Task: estimate the r²SCAN+rVV10 result for the Sb$_2$SrZn$_2$ (201) surface [No. 129].
Answer: workfunction 3.83 eV